{"compound": "one F atom replacing one O atom in amorphous In-Ga-Zn oxide (In:Ga:Zn atomic ratio 2:1:3)", "system": "charge -1, as a fluoride ion, with two electrons trapped near it, with F bonded to Zn at 2.01 Å, In at 2.21 Å, In at 2.27 Å", "method": "DFT-r2SCAN", "remark": "a learned potential made the glass; in a larger cell the conduction band may take its electrons", "highest harmonic frequency from a partial Hessian of the defect atoms only [cm⁻¹]": 359, "Bader effective charge of that F [e]": -0.81}
{"compound": "Si-N bond breaking by H2O (H3PO4-assisted, aqueous, Si3N4 cluster model Si(NH2)3-NHSi(OH)3)", "system": "plus 3 explicit H2O, etchant conc. 1 M, proceeding associatively", "method": "ωB97M-V/SMD//B3LYP-D4", "remark": "this method missed its lab check; probably overstates the barrier, as another protonated group would leave first; another path, with a much lower barrier, may be taken instead; ωB97M-V's Si-N barriers are far below those from measured etch rates", "Δ‡G at 25 °C (greatest increase from the reactants or any preceding local minimum, counting those off the path) [kJ mol⁻¹]": 86.9, "log10 of the reaction rate per bond in 1/s from the Eyring equation at 25 °C with 1 M etchant": -2.4}
{"compound": "Ga(CH3)3 on bare Ru(0001)", "system": "coverage 0.99 × 10¹⁴ cm⁻², molecular state", "method": "rev-vdW-DF2", "remark": "at best metastable, as a reacted form is lower in r2SCAN+rVV10", "shortest Ga-Ru bond length between adsorbate and surface [Å]": 2.60}
{"compound": "regular Al-O bond near the interface of Al2O3 on As-terminated In0.5Ga0.5As(001)", "system": "1.0 Å into the amorphous Al2O3 from interface 1, the upper As-terminated (001) face of In0.5Ga0.5As against Al2O3, total charge 0, reaction: Al-O + H2O → Al-OH + H-O", "method": "r²SCAN+rVV10", "remark": "one path at one site in one model; the bonds that change differ from those named; the reactants have a lower arrangement; not checked against measurements", "formation energy of the initial state from the neutral site and gas-phase H2O [eV]": 0.11}
{"compound": "non-crystalline In-Ga oxide of metal composition In:Ga = 2:1", "system": "O atom (neighbours Ga at 1.89 Å (which has 4 O), Ga at 1.94 Å (4 O), In at 2.39 Å (6 O); 3.24 Å from the defect) at an O vacancy (charge 0; the missing O was bonded to 1 In and 2 Ga; nearest metals In at 1.7 Å, Ga at 1.8 Å, Ga at 2.5 Å, Ga at 3.3 Å and In at 3.4 Å)", "method": "HSE06 ΔSCF on r²SCAN geometries", "remark": "not checked against measurements; a learned potential made the glass; includes a lasting rearrangement of the glass", "O 1s core-level binding energy shift relative to the O average in the defect-free film [eV]": 0.50}
{"compound": "polar o-HfO2 with 9.38% of the cations replaced by Be and 4.69% of the O sites left vacant as compensation", "system": "zero stress, single Hf29Be3O61 SQS, single domain, axis 1 ∥ long axis, axis 3 ∥ P (fluorite reference)", "method": "DFT-HSE06", "remark": "not checked against measurements; the polar phase is strongly distorted; a more distorted form of the stress-free polar phase is lower", "33 component of the piezoelectric strain tensor d [pm/V]": -1.1, "31 component of the piezoelectric strain tensor d [pm/V]": -3.0, "32 component of the piezoelectric strain tensor d [pm/V]": -1.6, "15 component of the piezoelectric strain tensor d [pm/V]": -1.5, "24 component of the piezoelectric strain tensor d [pm/V]": 6.9, "thin-film piezoelectric coefficient d33,f along c, substrate-clamped [pm/V]": -2.34}
{"compound": "bare Si(100) in the p(2×2) buckled-dimer reconstruction", "system": "Hf atom (bonded to 3 N and 5 C, and to Si of the surface) of intact adsorbed HfCp(NMe2)3, coverage 0.85 × 10¹⁴ cm⁻²", "method": "PBEsol ΔSCF on r²SCAN+rVV10 geometries", "remark": "its lab check passed, but had no case like this; partly dissociated, with a bond stretched by over 18%; its calibration, in a metal, may not carry over; less sure, as electrons probably drifted into a level that the hole pulls down; less sure for a transition metal in a compound", "Hf 4f7/2 core-level binding energy (CLBE, from the surface's pre-adsorption vacuum level, aligned to one measured peak) [eV]": 21.24}
{"compound": "gaseous Mo(NtBu)(NH2)", "system": "name: amido(tert-butylimido)molybdenum", "method": "ωB97M-V without VV10//ωB97X-D3(BJ)", "dipole moment μ [D]": 0.85}